Q: What does DFT-HSE06 give for Ca1 Cu2 S4 Si1 (Pmn2₁, #31)?
A: The calculated E_g^dir is 3.36 eV.

Q: What does DFT-HSE06 give for Ag2 Cl6 Tc1 (Fm3̄m, #225)?
A: The calculated E_g^dir is 2.89 eV.

Task: estimate the DFT-HSE06 result for As2TeSeS (P1).
Answer: calculated E_g^dir 2.26 eV

Task: estimate the DFT-r2SCAN result for Sr2MgIF5 (C2/m).
Answer: calculated E_g^dir 4.81 eV